Q: What does PBE give for Ni₂Pd (P-3m1, No. 164) (+2% uniaxial strain along [0001])?
A: The DOS within ~0.2 eV of EF is 1.657 states/eV per atom, the mean Fermi speed is 2.582 10⁵ m/s, the spin polarization P close to the Fermi level is -76.40 % and the largest local spin magnetic moment μ_spin is 0.730 μ_B.

Q: What does vdW-DF-cx give for hafnium carbide (HfC) (Fm-3m, No. 225) (on the lattice of TaC)?
A: The DOS within ~0.2 eV of EF is 0.135 states/eV per atom.

Q: What does LDA give for COTi₂ (R-3m, No. 166)?
A: The DOS within ~0.2 eV of EF is 0.415 states/eV per atom.

Task: estimate the PBEsol result for PdIn (Pm-3m).
Answer: DOS within ~0.2 eV of EF 0.371 states/eV per atom and mean Fermi speed 9.941 10⁵ m/s

Task: estimate the PBE result for Cr₃FeSi₄ (R3, No. 146) (+3.6% biaxial strain in the (0001) plane, other dimensions held).
Answer: DOS within ~0.2 eV of EF 0.796 states/eV per atom, spin polarization P close to the Fermi level -2.30 %, largest local spin magnetic moment μ_spin 1.013 μ_B and average in-plane normal stress (+ tensile, − compressive) 14.09 GPa

Task: estimate the PBE result for Ni3PdGeSi3 (Pm) (remark: doubtful: the k-mesh, or the interpolation on it, may be too coarse).
Answer: DOS within ~0.2 eV of EF 0.258 states/eV per atom

Task: estimate the revPBE result for Al₄CuRh (I422, No. 97).
Answer: DOS within ~0.2 eV of EF 0.381 states/eV per atom

Task: estimate the WC result for Al₂CuRu (Cmme, No. 67) (+2.4% uniaxial strain along [100]).
Answer: DOS within ~0.2 eV of EF 0.519 states/eV per atom

Q: What does LDA give for NiAs-type MoN (P63/mmc) (-1.5% uniaxial strain along [0001])?
A: The DOS within ~0.2 eV of EF is 0.445 states/eV per atom, the mean Fermi speed is 7.256 10⁵ m/s, the strain energy Es is 5.010 meV per atom and the uniaxial stress (tension positive) is -10.89 GPa.

Task: estimate the PBEsol result for Ba2BiTaO6 (P4/mmm).
Answer: DOS within ~0.2 eV of EF 0.087 states/eV per atom

Q: What does vdW-DF-cx give for CN₂V₆ (P312, No. 149) (on the lattice of Ta6CN2)?
A: The DOS within ~0.2 eV of EF is 0.758 states/eV per atom.

Task: estimate the PBEsol result for gamma-TiCu (P4/nmm) (at 6 GPa).
Answer: DOS within ~0.2 eV of EF 0.592 states/eV per atom and mean Fermi speed 3.869 10⁵ m/s

Q: What does PBEsol give for D022-Ga₃Ti (I4/mmm, No. 139) (-3% uniaxial strain along [110], other dimensions held)?
A: The DOS within ~0.2 eV of EF is 0.343 states/eV per atom and the mean Fermi speed is 5.808 10⁵ m/s.

Task: estimate the PBEsol result for Au₂CoRh (C2/m, No. 12) (on the lattice of RhCoPt2).
Answer: DOS within ~0.2 eV of EF 1.184 states/eV per atom, mean Fermi speed 2.926 10⁵ m/s, spin polarization P close to the Fermi level -56.08 % and largest local spin magnetic moment μ_spin 1.799 μ_B

Task: estimate the PBE result for Al₂Cu (C2/m, No. 12).
Answer: DOS within ~0.2 eV of EF 0.306 states/eV per atom

Task: estimate the r2SCAN result for Ba₂O₆TaTi (P4/mmm, No. 123).
Answer: DOS within ~0.2 eV of EF 0.240 states/eV per atom

Task: estimate the WC result for alpha-diplatinum silicide.
Answer: DOS within ~0.2 eV of EF 0.254 states/eV per atom and mean Fermi speed 10.43 10⁵ m/s

Q: What does PBE+rVV10L give for Co₃GePdSi₃ (R3, No. 146) (-3.6% uniaxial strain along [0001])?
A: The DOS within ~0.2 eV of EF is 0.428 states/eV per atom.

Task: estimate the r2SCAN result for Al₃CuTi₂ (Cm, No. 8) (+0.75% biaxial strain in the (010) plane).
Answer: DOS within ~0.2 eV of EF 0.686 states/eV per atom, strain energy Es 0.885 meV per atom and average in-plane normal stress (+ tensile, − compressive) 1.268 GPa

Q: What does PBE+D3(BJ) give for LiMo3S6 (P-3m1) (on the lattice of LiMo3Se6)?
A: The DOS within ~0.2 eV of EF is 0.610 states/eV per atom.

Task: estimate the AM05 result for OPb₂Zr (Cmmm, No. 65).
Answer: DOS within ~0.2 eV of EF 0.621 states/eV per atom

Q: What does r2SCAN+rVV10 give for Pt₂Te₆V (C2/m, No. 12)?
A: The DOS within ~0.2 eV of EF is 0.343 states/eV per atom, the spin polarization P close to the Fermi level is 18.90 % and the largest local spin magnetic moment μ_spin is 2.023 μ_B.

Q: What does PW91 give for Co₆FeMn (Fm-3m, No. 225) (on the lattice of MnFePd6)?
A: The DOS within ~0.2 eV of EF is 1.596 states/eV per atom, the spin polarization P close to the Fermi level is -78.83 % and the largest local spin magnetic moment μ_spin is 3.483 μ_B.

Q: What does PBEsol give for Ni₃PtSi₄ (Pm, No. 6) (-0.5% biaxial strain in the (001) plane)?
A: The DOS within ~0.2 eV of EF is 0.272 states/eV per atom, the strain energy Es is 0.698 meV per atom and the average in-plane normal stress (+ tensile, − compressive) is -1.574 GPa.